Computed values

Q: What does r2SCAN-D4//ωB97X-D3(BJ) give for the gas-phase dissociative electron attachment e⁻ + dmp → (CH3)2NCH2CH2 + CH2⁻ (parent molecule: 3-dimethylaminopropyl radical) (remark: not checked against measurements)?
A: The thermochemical threshold at 0 K is 3.42 eV.

Task: estimate the a mean-field microkinetic model on rev-vdW-DF2 (worse than guessing on published processes) result for NiSi2 thermal ALD (Ni(Me-amd)2/purge/SiH3N(CH3)2/purge) on the Si-terminated (111) surface of NiSi2 (doses: 10 Pa for 2 s then 100 Pa for 10 s, with 5 s purges, Me-amd: N,N'-dimethylacetamidinate) (remark: this model missed its lab check; growth from the precursor alone may be false; the precursor already loosens a ligand as it lands; the model has no sink for the precursor's carbon, so any that stays limits growth; saturation is unsure, as dense layers rebuild the surface; unlimited, CVD-like growth from an endless supply of gas, with solid C favoured; the amount may depend on the film's assumed reach).
Answer: net Ni GPC at 300 °C 46 atoms/nm², net Si GPC at 300 °C 92 atoms/nm², net Ni GPC at 400 °C 61 atoms/nm² and net Si GPC at 400 °C 120 atoms/nm²

Task: estimate the r2SCAN+rVV10//rev-vdW-DF2 result for the elementary step SiI3CH3* + * → CH3* + SiI3* on Si-terminated Mo3Si(110) (remark: the same calculation in rev-vdW-DF2 missed its lab check).
Answer: barrier height from the adsorbed reactant to the transition state 1.85 eV and Ea,app (from the gas-phase reactant) -0.24 eV

Task: estimate the r2SCAN+rVV10 result for MoO2Cl2 on the fully Si–H terminated Si(110) surface (coverage 0.80 per nm², reacted: MoO2HCl2 (with H from the surface, on Si)) (remark: not checked against measurements; other products may be lower).
Answer: energy of reactive adsorption from the gas phase, negative for exothermic adsorption -0.59 eV

Q: What does HSE06 on r2SCAN geometries give for an O atom (bonded to 1 In and 2 Zn at 1.82 to 2.05 Å) in amorphous phase of In-Ga-Zn-O with 1:1:2 cation stoichiometry (sample 4, generated by quenching, no defect introduced) (remark: such values missed their lab check; a learned potential made the glass)?
A: The ¹⁷O QCC (C_Q) is 5.26 MHz.

Task: estimate the DFT (r2SCAN) result for C at the coincidence interface of Ru(0001) with Si-terminated 3C-SiC(111) (one solute atom per 0.76 nm², matched at 4:3 surface cells, rotated by 30°, SiC strained by 1.4% and 1.4%) (remark: this method missed its lab check; an idealized interface, with no sites tried inside the SiC).
Answer: Rice-Wang ΔW_sep per solute, solute retained on the cleaved Ru surface (< 0 embrittling) -1.08 eV and ΔW_sep per unit area, solute staying with the Ru slab on separation -0.23 J/m²

Task: estimate the harmonic transition-state theory on rev-vdW-DF2 result for the reaction COOH* → COH* + O* on Rh(211) (remark: this method missed its lab check on barriers).
Answer: log10 of the forward rate constant in s⁻¹ at 200 °C -1.2, log10 of the forward rate constant in s⁻¹ at 300 °C 1.2, log10 of the forward rate constant in s⁻¹ at 400 °C 2.9 and log10(k_rev/s⁻¹) at 300 °C, per site at unit coverages 0.6

Q: What does DFT (PBEsol) give for interstitial Ta in zinc-blende SiGe (F-43m) (an ordered alloy, in the lowest form on its migration path) (remark: not checked against measurements)?
A: The defect relaxation volume for q = 0 is 8.0 Å³.